Computed values

At the HSE level, cation-deficient wurtzite Zn0.67Mg0.33O with 2.08% of cation sites vacant to compensate Hf on 2.08% of cation sites (stress-free, one quasi-random Zn30Mg16HfO48 cell) (remark: not checked against measurements) shows a static dielectric constant in the c-plane, strain-clamped of 7.14 and a static dielectric constant along c at fixed strain of 9.16.
At the r2SCAN+rVV10 level, wurtzite-type Al0.67Sc0.33N with boron substituted on 16.7% of the cation sites (stress-free, one quasi-random Al24Sc16B8N48 cell) shows a static dielectric constant in the c-plane, strain-clamped of 11.19 and a static dielectric constant along c at fixed strain of 16.51.
According to r2SCAN+rVV10, wz-AlN:Mg,Zr with 16.7% Mg and 16.7% Zr as percentages of all cation sites ((0001) film at +1% biaxial strain, one quasi-random Al32Mg8Zr8N48 cell) (remark: not checked against measurements) has a static dielectric constant in the c-plane, strain-clamped of 9.57 and a static dielectric constant along c at fixed strain of 13.45.
At the LDA level, wurtzite-type AlN with yttrium substituted on 33.3% of the cation sites (stress-free, one quasi-random Al32Y16N48 cell) shows a static dielectric constant in the c-plane, strain-clamped of 10.71 and a static dielectric constant along c at fixed strain of 14.22.
At the r2SCAN+rVV10 level, wurtzite-type AlN with gadolinium substituted on 33.3% of the cation sites ((0001) film at +2% biaxial strain, one quasi-random Al32Gd16N48 cell) (remark: not checked against measurements) shows a static dielectric constant in the c-plane, strain-clamped of 11.21 and a static dielectric constant along c at fixed strain of 14.81.
At the LDA level, w-Al0.67Sc0.33N:(Mg,O) with Mg substituting 4.17% of cations and O substituting 4.17% of anions (stress-free, one quasi-random Al30Sc16Mg2N46O2 cell) shows a static dielectric constant in the c-plane, strain-clamped of 9.69 and a static dielectric constant along c at fixed strain of 14.89.
At the GGA-PBEsol level, wurtzite-type ZnS with calcium substituted on 16.7% of the cation sites (stress-free, one quasi-random Zn40Ca8S48 cell) (remark: not checked against measurements) shows a static dielectric constant in the c-plane, strain-clamped of 8.86, a static dielectric constant along c at fixed strain of 10.04, an optical dielectric constant normal to the c-axis of 5.70 and an ε∞ parallel to c of 5.81.
At the r²SCAN level, wurtzite Al0.67Sc0.33N with Ti on 6.25% of the cation sites and compensating vacancies on 2.08% of the cation sites (stress-free, one quasi-random Al28Sc16Ti3N48 cell) shows a static dielectric constant in the c-plane, strain-clamped of 10.16 and a static dielectric constant along c at fixed strain of 17.63.
At the r2SCAN+rVV10 level, wurtzite ZnO with Ti on 2.08% of the cation sites and compensating vacancies on 2.08% of the cation sites (stress-free, one quasi-random Zn46TiO48 cell) (remark: not checked against measurements) shows a static dielectric constant in the c-plane, strain-clamped of 8.92 and a static dielectric constant along c at fixed strain of 9.95.
According to GGA-PBEsol, wurtzite GaN with In on 33.3% of the cation sites ((0001) film at -3% biaxial strain, one quasi-random Ga32In16N48 cell) (remark: not checked against measurements) has a static dielectric constant in the c-plane, strain-clamped of 10.80 and a static dielectric constant along c at fixed strain of 12.26.
At the LDA level, wurtzite-type BeO with zinc substituted on 41.7% of the cation sites (stress-free, one quasi-random Be28Zn20O48 cell) (remark: not checked against measurements) shows a static dielectric constant in the c-plane, strain-clamped of 8.35, a static dielectric constant along c at fixed strain of 8.84, an optical dielectric constant normal to the c-axis of 3.66 and an ε∞ parallel to c of 3.75.
At the LDA level, wurtzite AlN with Mg on 16.7% of the cation sites and Si on 16.7% of the cation sites (stress-free, one quasi-random Al32Mg8Si8N48 cell) shows a static dielectric constant in the c-plane, strain-clamped of 8.41 and a static dielectric constant along c at fixed strain of 9.78.